Computed values

Calculations on the (001) surface of Na3Sc7Zr3S15 in Cm with r²SCAN yield a surface energy of 0.3 J/m2.

Calculations on CaMgTe2 in #141 with r²SCAN+rVV10 yield a volume of 29 Å³/atom.

Calculations on Ba2Nd2Bi3 in R-3m with r²SCAN+rVV10 (remark: 4f moments left out; the magnetic order is undecided) yield a net moment of 0.1 μB/atom.

Calculations on W2AlB2(001) surface in #59 with the study of adsorption in HSE06+D4 (starting from r²SCAN's structures) yield an adsorption energy of H by HSE06+D4 of -0.97 eV.

Calculations on RbCu2NbSe2S2 in #40 with HSE yield a theoretical band gap of 2.6 eV.

Calculations on InVF3 in Pm-3m with r²SCAN+rVV10 yield a net moment of 0.0 μB/atom.

Calculations on Ti4Os5Ge(20-1) surface in #12 with r²SCAN yield a work function of 4.2 eV.

Calculations on Y7Cu16TiO32 in #1 with r²SCAN+U (remark: the magnetic order is undecided) yield a largest atomic moment of 0.64 μB, a magnetisation of 0.06 T and a lead of parallel spins over the best other order of 0.0 meV per magnetic atom.

With r²SCAN, we obtain for LiRh2O4 in #31 a bulk modulus of 165 GPa.

With r²SCAN+rVV10, we obtain for GaNb7S16 in P1 (no spin) a density of 4.26 g/cm³, a cohesive energy of 5.22 eV/atom and a states at Fermi level of 0.389 per eV per atom.

Calculations on Ti3Os5Ge2 in #127 with r²SCAN yield a bulk modulus of 240 GPa.

With r²SCAN, we obtain for YRh3(10-14) surface in #166 a surface energy of 2.0 J/m2.